According to r2SCAN+rVV10, tantalum tungsten molybdenum selenide (Ta$_{2}$WMoSe$_{8}$) in No. 187 has a DOS within ~0.4 eV of E$_{F}$ of 0.353 states/eV per atom.
According to hybrid DFT (HSE06), PdCu6 in R-3m has a DOS within ~0.4 eV of E$_{F}$ of 0.225 states/eV per atom.